First-principles data

## Ca4PbO5 (space group I4)
PBEsol results
remark: doubtful
hole conductivity effective mass (directional harmonic mean): 0.465 mₑ

## pyrite PdN2 (space group Pa-3), (001) surface, 9.7 Å film
HSE06 results
calculated Eg^dir: 0.158 eV

## rhombohedral Fe6Co (space group R-3m, No. 166)
PBEsol results
elastic tensor component C13: 124.8 GPa
elastic tensor component C33: 370.5 GPa
elastic tensor component C44: 89.11 GPa
maximum spin magnetic moment on a single atom: 2.486 Bohr magnetons
polycrystalline Poisson's ratio ν (Hill average): 0.295
longitudinal wave speed cL in a polycrystal: 6.324 km s⁻¹

## ZrTa2C3 (space group I4/mmm)
PET-OMAD-S (machine-learned potential) results
average volume per atom: 11.4 A^3/atom

## L12 Co3Pd(111), 8.3 Å thick layer
r2SCAN results
E_surf: 1.89 J/m2

## monoclinic Cu2HgSiTe3S (space group Cm, No. 8)
r2SCAN results
formation energy: -0.22 eV/atom

## Ge5Si3C6 (space group Cm), Al substituting for Ge (site 5 of 5), 1 in 20
r2SCAN+SOC results
D(E) averaged from about 0.4 eV below to about 0.4 eV above EF: 0.037 states/eV per atom

## tetragonal TaTi6Nb5Al12 (space group I4mm, No. 107)
PBEsol results
D(E) averaged from about 0.4 eV below to about 0.4 eV above EF: 0.696 states/eV per atom
excess enthalpy over a mechanical mixture of P4/mmm TiNbAl2 and P4/mmm TaTiAl2: 0.581 meV atom⁻¹

## triclinic AgAu3Hg4S4 (space group P-1, No. 2)
PBEsol results
average volume per atom: 23.6 A^3/atom

## AgIn2Po3At (space group P1), Al substituting for In (next to 4 Po), 1 in 8
r2SCAN results
remark: doubtful: it includes the strain energy of another functional's geometry
ΔE_sub: -0.02 eV

## tetragonal calcium sulfate (space group I41/a, No. 88), Sr dopant on a Ca site, 1 in every 8 substituted
PBEsol results
ΔE_sub: -0.12 eV

## trigonal BaSrS2O8 (space group P-3m1, No. 164), N dopant on an O site (1-fold site), 1 in every 24 substituted
r2SCAN+D4 results
ΔE_sub: 5.38 eV

## monoclinic Mg6S5Se(010) (space group C2/m, No. 12), 16.6 Å thick layer
r2SCAN results
E_vac − E_CBM: 2.96 eV

## MgZn4Te5 (space group I-4m2)
HSE06 results
calculated maximum gap around the Fermi energy: 2.282 eV
calculated electronic gap between occupied and empty levels: 2.282 eV

## orthorhombic Hf2Zr2NbN5(010) (space group Imm2, No. 44), 4.5 Å thick layer
r2SCAN results
work function φ: 2.84 eV

## TiZr4In (space group P2/m)
PBEsol results
Debye temperature ΘD from the average sound velocity: 278.3 K

## trigonal Pt7Pd2(0001) (space group P-31m, No. 162), 20.3 Å thick layer
PBEsol results
E_surf: 1.76 J/m2

## SnSi3C2Ge2 (space group P3m1), neutral C vacancy (next to 3 Si and 1 Sn), 32-atom cell
WC results
D(E) averaged from about 0.4 eV below to about 0.4 eV above EF: 0.186 states/eV per atom

## TiAu3Zn2 (space group P4/mmm), (110) surface, 10.8 Å film
r2SCAN results
D(E) averaged from about 0.2 eV below to about 0.2 eV above EF: 0.465 states/eV per atom
maximum spin magnetic moment on a single atom: 1.244 Bohr magnetons

## monoclinic Pb3ZrTiSnO9 (space group Cm, No. 8)
LAK results
remark: doubtful
me*: 0.91 mₑ

## cubic ScNi4Cu (space group F-43m, No. 216), neutral Sc-on-Cu antisite, 24-atom simulation cell, with respect to the elemental phases
TM results
remark: doubtful: it includes the strain energy of another functional's geometry
defect formation enthalpy ΔHf: -1.50 eV

## monoclinic In2Al2Te5S (space group Cm, No. 8)
r2SCAN+D3(BJ) results
me*: 0.55 mₑ

## VMo2CrN4 (space group P3m1), (11-20) surface, 6.9 Å film
r2SCAN results
D(E) averaged from about 0.2 eV below to about 0.2 eV above EF: 0.610 states/eV per atom

## monoclinic Sr2SnS3(001) (space group C2/c, No. 15), 15.9 Å thick layer
PBEsol results
E_vac − E_CBM: 1.84 eV